DFT results

Within DFT (PBE), neutral antisite C on the Ge sublattice (C_Ge) in monoclinic ordered Si₁.₅Ge₀.₅C [C2, no. 5] (36-atom cell) is found to have an average outward movement of the atoms coordinating the defect site of -0.314 Å and a maximum displacement of a host atom from its unrelaxed position of 0.365 Å.

Neutral antisite Te on the Pb sublattice (Te_Pb) in rock-salt PbTe [Fm-3m, no. 225] (32-atom cell) was studied in DFT (PBEsol), where its average outward movement of the atoms coordinating the defect site equals -0.005 Å and its maximum displacement of a host atom from its unrelaxed position equals 0.014 Å.

A neutral vacancy on the Ge sublattice (V_Ge) in phenacite-type Ge₃N₄ (28-atom cell) was studied in DFT (PBEsol), where its average outward movement of the atoms coordinating the defect site equals 0.013 Å and its maximum displacement of a host atom from its unrelaxed position equals 0.259 Å.

A neutral vacancy on the N sublattice (V_N) (next to 1 Ta and 5 W) in monoclinic N₄TaW₃ [C2, no. 5] (24-atom cell) was studied in DFT (PBE), where its average outward movement of the atoms coordinating the defect site equals -0.015 Å and its maximum displacement of a host atom from its unrelaxed position equals 0.086 Å.